Simulation summary

compound	symmetry	functional	result
CrP$_2$RbS$_2$Se$_5$	#5	r²SCAN+rVV10 shifted to the HSE06 gap	calculated optical absorption onset relative to E$_g$ 0.00 eV; photon energy hν at the 10 per micron onset of direct absorption 2.94 eV; direct optical absorption coefficient α at λ = 589 nm 0.00 per μm; theoretical maximum power conversion efficiency of a 0.5 μm thick solar cell from direct absorption 8.7 %
lithium iron fluoride (LiFeF$_3$)	#11	r²SCAN+U	energy above hull (E$_{hull}$) 44 meV per atom; crystal density 3.55 g/cm^3
Hf-W-Fe compound Hf$_3$WFe$_8$	#160	r²SCAN	minimum Fe–Fe interatomic distance 2.44 Å; minimum Hf–Fe interatomic distance 2.83 Å; minimum W–Fe interatomic distance 2.84 Å
zirconium niobium carbide (Zr$_2$Nb$_2$C$_3$)	#12	r²SCAN	stiffness coefficient c$_{44}$ 146 GPa; stiffness coefficient c$_{55}$ 129 GPa; stiffness coefficient c$_{66}$ 162 GPa; stiffness coefficient c$_{15}$ 36.6 GPa; stiffness coefficient c$_{25}$ -11.0 GPa; stiffness coefficient c$_{35}$ 26.5 GPa